Calculated properties

K2MoOS3 in Pnma / r2SCAN+rVV10 / formation energy -1.40 eV per atom
V3Mo2B6 in Cmmm / r²SCAN / formation energy -0.73 eV per atom
KCuGaF6 in Pnma / r2SCAN+U / formation energy -2.66 eV per atom
Ca4Au3Bi in I4/mmm / r²SCAN / formation energy -0.85 eV per atom
Ca6Mg2O in Fm-3m / r²SCAN / formation energy -0.69 eV per atom
Sr3Pt7Sn2 in R-3m / r²SCAN / formation energy -0.80 eV per atom
Hf2Ru5GaSi2 in P4/mbm / r²SCAN / formation energy -0.76 eV per atom
Rb2Zn5As4 in Cmcm / r²SCAN / formation energy -0.44 eV per atom
Rb8I4Br3Cl in R-3m / r2SCAN+rVV10 / formation energy -1.88 eV per atom
LaAcAg2Ge2 in P-3m1 / r²SCAN / formation energy -0.70 eV per atom
K3ScCl6 in P21/c / r2SCAN+rVV10 / formation energy -2.44 eV per atom
PbGa2Se2S2 in Cccm / r2SCAN+rVV10 / formation energy -0.75 eV per atom
Ti2RhAuAl2 in P-6m2 / r²SCAN / formation energy -0.68 eV per atom
HfZrZnN in Cmcm / r²SCAN / formation energy -1.10 eV per atom
KLi2AsO4 in I-42m / r²SCAN / formation energy -1.98 eV per atom
AsN in C2/m / r2SCAN+rVV10 / formation energy 0.00 eV per atom
YPd in Pnma / r²SCAN / formation energy -0.92 eV per atom [experiment: YPd (phase not stated): formation enthalpy = -190 kJ/mol (298 K, high temperature calorimetry)]
TaPtTe2 in P21/c / r2SCAN+rVV10 / formation energy -0.40 eV per atom
AcFe2I8 in Cm / r2SCAN+U+rVV10 / formation energy -0.78 eV per atom
Y2PdGe in P21/m / r²SCAN / formation energy -0.98 eV per atom
CePd6Cd in P4/mmm / r²SCAN / formation energy -0.62 eV per atom
KLiZn2Cl6 in C2/c / r2SCAN+rVV10 / formation energy -1.71 eV per atom
CdC7H2O6·3H2O in P1 / r²SCAN / formation energy -0.82 eV per atom
Hg2InF8 in C2/m / r2SCAN+rVV10 / formation energy -1.89 eV per atom